DFT results

crystal & space group & case & theory & result \\
\hline
Ba$_{15}$ZrCa$_{8}$Au$_{8}$ & #107 & - & WC & density of electronic states g(E) within roughly 0.4 eV on either side of the Fermi level 1.076 states/eV per atom \\
La$_{4}$RhIn & #15 & - & HISS & density of electronic states g(E) within roughly 0.4 eV on either side of the Fermi level 0.757 states/eV per atom \\
RhPt$_{2}$Zn & #139 & neutral Pt antisite on the Zn site (PtZn), 32-site supercell & DFT (PBEsol) & density of electronic states g(E) within roughly 0.4 eV on either side of the Fermi level 1.040 states/eV per atom; total spin moment m$_{s}$ of the cell 0.000 μ_B; largest local spin magnetic moment μ$_{spin}$ 0.000 μ_B \\
monoclinic WP$_{2}$ & - & - & hybrid DFT (HSE06) & density of electronic states g(E) within roughly 0.4 eV on either side of the Fermi level 0.203 states/eV per atom \\
HfZr$_{2}$Se$_{3}$Te$_{3}$ & #156 & Bi at the Te position (BiTe) (site 3 of 3), substitution level 1/12 & HSE12 & density of electronic states g(E) within roughly 0.4 eV on either side of the Fermi level 0.136 states/eV per atom \\
cubic BaNbO$_{3}$ & - & Ti at the Nb position (TiNb), 12.5% Ti substitution & DFT (r2SCAN) & density of electronic states g(E) within roughly 0.4 eV on either side of the Fermi level 0.271 states/eV per atom \\
Fe$_{5}$Al$_{2}$Si & #69 & Zn at the Al position (ZnAl), substitution level 1/8 & DFT (PBEsol) & density of electronic states g(E) within roughly 0.4 eV on either side of the Fermi level 0.761 states/eV per atom; total spin moment m$_{s}$ of the cell 0.049 μ_B; largest local spin magnetic moment μ$_{spin}$ 2.092 μ_B \\
Sr$_{2}$CaNi$_{7}$B$_{2}$ & #12 & Cu at the Ni position (CuNi) (6-fold site), substitution level 1/21 & DFT (PBEsol) & density of electronic states g(E) within roughly 0.4 eV on either side of the Fermi level 0.368 states/eV per atom \\
Sr$_{2}$CaAg$_{2}$ & #127 & neutral Ag self-interstitial ($\mathrm{Ag_{i}}$), 30-site supercell & DFT (r2SCAN) & density of electronic states g(E) within roughly 0.4 eV on either side of the Fermi level 0.633 states/eV per atom \\
La2AgGa2 & C2/m & neutral Ga vacancy (9-fold site), 30-atom cell & DFT (r2SCAN) & density of electronic states g(E) within roughly 0.4 eV on either side of the Fermi level 0.762 states/eV per atom \\
HfNbZn$_{2}$ & #123 & neutral Hf vacancy (VHf), 32-site supercell & DFT (PBEsol) & density of electronic states g(E) within roughly 0.4 eV on either side of the Fermi level 0.702 states/eV per atom \\
La$_{2}$Ni$_{2}$GeAs & #187 & - & MS-PBEl & density of electronic states g(E) within roughly 0.4 eV on either side of the Fermi level 0.686 states/eV per atom \\
Mg$_{2}$Pd$_{3}$Cu$_{3}$ & #47 & Li at the Cu position (LiCu) (next to 4 Cu, 4 Mg and 4 Pd), substitution level 1/12 & DFT (PBEsol) & density of electronic states g(E) within roughly 0.4 eV on either side of the Fermi level 0.259 states/eV per atom \\
Ta$_{2}$WV$_{3}$C$_{6}$ & #12 & neutral vanadium vacancy ($\mathrm{Vac_{V}}$) (site 1 of 2), 24-site supercell & mBEEF & density of electronic states g(E) within roughly 0.4 eV on either side of the Fermi level 0.432 states/eV per atom \\
Nb$_{3}$B$_{2}$ & #127 & Ti at the Nb position (TiNb) (6-fold site), substitution level 1/18 & DFT (PBEsol) & density of electronic states g(E) within roughly 0.4 eV on either side of the Fermi level 0.346 states/eV per atom \\
Mo2CoRh5 & Amm2 & - & DFT (r2SCAN) & density of electronic states g(E) within roughly 0.4 eV on either side of the Fermi level 0.676 states/eV per atom; spin polarisation near the Fermi level 1.08 % \\
MgCuAgGeO$_{4}$ & #82 & - & DFT (PBEsol) & density of electronic states g(E) within roughly 0.4 eV on either side of the Fermi level 0.698 states/eV per atom \\
Y$_{8}$CN$_{3}$ & #166 & neutral C vacancy (VC), 48-site supercell & DFT-LDA & density of electronic states g(E) within roughly 0.4 eV on either side of the Fermi level 0.886 states/eV per atom \\
Hf$_{2}$TaS$_{5}$Te & #156 & Cl at the S position (ClS) (site 4 of 5), substitution level 1/20 & HSE06+D3(BJ) & density of electronic states g(E) within roughly 0.4 eV on either side of the Fermi level 0.320 states/eV per atom \\
Sc$_{2}$PAs & #166 & neutral P vacancy (VP), 28-site supercell & r2SCAN+D3(BJ) & density of electronic states g(E) within roughly 0.4 eV on either side of the Fermi level 0.213 states/eV per atom \\
Co7Pt & Fm-3m & Cu substituting for Pt, 1 in 4 & r2SCAN+rVV10 & density of electronic states g(E) within roughly 0.4 eV on either side of the Fermi level 0.864 states/eV per atom; spin polarisation near the Fermi level -70.98 %; total spin moment m$_{s}$ of the cell 53.67 μ_B; largest local spin magnetic moment μ$_{spin}$ 1.972 μ_B \\
MnRh$_{3}$Zn$_{4}$ & #123 & neutral Rh vacancy (VRh) (8-fold site), 32-site supercell & DFT (r2SCAN) & density of electronic states g(E) within roughly 0.4 eV on either side of the Fermi level 0.399 states/eV per atom; spin polarisation near the Fermi level -18.17 %; total spin moment m$_{s}$ of the cell 16.44 μ_B; largest local spin magnetic moment μ$_{spin}$ 3.997 μ_B \\
Sc$_{2}$VO$_{5}$ & #82 & Nb at the vanadium position ($\mathrm{Nb_{V}}$) (4-fold site), substitution level 1/5 & DFT (PBEsol) & density of electronic states g(E) within roughly 0.4 eV on either side of the Fermi level 0.242 states/eV per atom; spin polarisation near the Fermi level 98.34 %; total spin moment m$_{s}$ of the cell 5 μ_B; largest local spin magnetic moment μ$_{spin}$ 0.962 μ_B \\
FeB4 & Pnnm & Ni substituting for Fe, 1 in 8 & DFT (r2SCAN) & density of electronic states g(E) within roughly 0.4 eV on either side of the Fermi level 0.314 states/eV per atom \\